When a free-standing Hf0.5Zr0.5O2 slab (parent phase: polar orthorhombic Pca21, orientation: (010), cation layers: 8) (polar axis c, Hf and Zr in alternate planes, with 2 H2O taken up on each face per 27 Å² cell) is calculated with PBEsol on r²SCAN+rVV10 geometries (remark: the same calculation in r2SCAN+rVV10 missed its lab check), the specific surface energy (mean of both faces, relative to the crystal and free H2O at 0 K) is -0.19 J/m² and the average adsorption energy E_ads per H2O molecule, referenced to the clean slab (negative if favourable) is -1.652 eV.